DFT results

VIr₂Zn (space group P4/mmm) / DFT-PBEsol / ΔEf -0.39 eV/atom
InAlO₃ (space group R3m), -2.4% (112̄0) biaxial strain / r2SCAN0 / computed min. direct gap 5.466 eV